DFT results

Within DFT-HSE06, a pair made of aluminum at the zirconium position and chlorine at the oxygen position (Al$_{Zr}$–Cl$_{O}$) in baddeleyite (zirconium oxide) (in its lowest form at each charge) (remark: the supercell may bias an open shell's anisotropy; unreliable, as a carrier is only weakly bound; not checked against measurements) is found to have a hydrostatic strain-induced shift in formation energy for charge state q = -1 at ΔV/V = -1.5%, with E$_F$ at the valence band maximum of 122 meV, a hydrostatic strain-induced shift in formation energy for charge state q = -1 at ΔV/V = +1.5%, with E$_F$ at the valence band maximum of -117 meV, a ΔE$_{form}$ (-2% biaxial strain, (001) plane, q = -1, E$_F$ at VBM) of 3 meV, a ΔE$_{form}$ (+2% biaxial strain, (001) plane, q = -1, E$_F$ at VBM) of -86 meV, a strain-induced shift in formation energy for charge state q = -1 with E$_F$ at the valence band maximum, uniaxial stress along [100], ε = -1% of 62 meV and a strain-induced shift in formation energy for charge state q = -1 with E$_F$ at the valence band maximum, uniaxial stress along [100], ε = +1% of -58 meV.

the first transition state (TS1) of Si–Ge bond cleavage by H2O, assisted by NH$_3$, in the SiH(GeH$_3$)$_2$-GeH$_3$ cluster model of SiGe in water (3 further explicit waters, etchant at 1 mol/L, direct path with no adduct; at this point: Si-O forms, Si-Ge breaks and H transfer) was studied in B3LYP-D4/C-PCM, where its d(Si–Ge) for the bond to the leaving group equals 2.566 Å, its imag. freq. (abs. value) equals 745 cm⁻¹, its r(Si–O, forming) equals 1.969 Å and its forming bond–leaving group bond angle equals 174 °.

the attack of H$_3$PO$_4$ on SiF$_3$-OZr(OH)$_3$ (a cluster representing zirconium silicate) that breaks the Si–O bond in water (3 further explicit waters, etchant at 1 mol/L, associative path) was studied in ωB97M-V/C-PCM//B3LYP-D4 (remark: this method missed its lab check; rough, as its top isn't a saddle; the metal has fewer neighbors than in many solids, so may react far more easily than its film; the metal may hold too few waters; forms with a further bridge, which can be much lower, were left out), where its activation free energy at 25 °C (largest rise from the reactants or any earlier minimum) equals 61.6 kJ/mol and its common logarithm of the transition-state theory (TST) rate per bond per second in 1 molar etchant at 25 °C equals 2.0.

An O atom (neighbours Zn at 1.91 Å (which has 4 O), Zn at 1.97 Å (4 O), In at 2.02 Å (6 O)) in amorphous InGaZnO4 (cooled at 3 K/ps) (defect-free, quenched sample 2, rearranged to a lower form, 1 eV broadening, energy scale calibrated to ZnO's measured peak) was studied in r2SCAN with a full core hole (remark: not checked against measurements; a learned potential made the glass), where its O K-edge XANES peak height (absolute cross section, peak 1 of 5) equals 0.94 Mb, its O K-edge XAS peak cross-section (peak 2 of 5) equals 0.73 Mb, its O K-edge XANES peak cross-section (peak 3 of 5) equals 0.72 Mb, its cross section at the 4th of 5 maxima in the O K-edge XANES equals 0.44 Mb and its cross section at the 5th of 5 maxima in the O K-edge XANES equals 0.39 Mb.

Within DFT-r2SCAN, a regular Hf-O bond near the interface of an orthorhombic HfO$_2$(100) film on amorphous SiO$_2$ (0.6 Å into the orthorhombic HfO2 from interface 1, total charge 0, reaction: Hf-O + H2O → Hf-OH + H-O) (remark: one path at one site in one model; a route with other bond changes is lower; not checked against measurements) is found to have an E$_{TS}$ − E$_{IS}$ of 1.03 eV and a barrier height for the reverse reaction of 0.76 eV.

The 18 O atoms (those within 4 Å of the defect) at an O vacancy with one H 3.4 Å away (charge -1; as H on metal; the missing O was bonded to 4 Zn; the metals nearest to the vacant site are In at 1.8 Å, Zn at 1.9 Å, Zn at 1.9 Å, Zn at 2.7 Å and Zn at 3.1 Å) in amorphous indium-zinc oxide (1:3 In:Zn) was studied in DFT-r2SCAN (remark: not checked against measurements; a learned potential made the glass; it may ionize in a larger cell; metals trap two of the electrons, and in HSE06 such forms are almost never as stable as charge +1; without the cell's charged background, about 0.2 eV higher per unit of positive charge), where its average O 1s XPS binding-energy shift (initial-state approximation, referenced to the same atoms without the defect) equals -0.13 eV.

the dissociation of adsorbed Rh(CH$_2$CHCH$_2$)(CH$_2$CHCH) into adsorbed Rh(CH$_2$CHCH$_2$) and CH$_2$CHCH on the Al/Rh-terminated RhAl(110) surface bearing 3.0 I atoms per nm² (1.01 nm² cell) was studied in rev-vdW-DF2 (remark: this method missed its lab check on clean surfaces' barriers; the barrier may be too high, as the path starts above the reactants' lowest state; the saddle has no imaginary mode on a rigid slab; the barrier may be too low, as DFT didn't follow the whole path), where its barrier height from the adsorbed reactant to the transition state equals 1.50 eV and its E$_{TS}$ − E(separately adsorbed products) equals 1.33 eV.

A pair made of magnesium at the aluminum position and the aluminum vacancy (Mg$_{Al}$–V$_{Al}$) in w-aluminium nitride (net spin 2 μB at charge +2 and 1 μB at charge +1, in a metastable form at charge +1) was studied in DFT-r2SCAN (remark: the same atoms are lower as another defect; one charge is never the lowest (negative U)), where its offset ΔQ of the potential energy curve minima for charge states +2 and +1 equals 1.10 amu^½ Å and its maximum displacement of any atom between the q = +2 and q = +1 geometries equals 0.12 Å.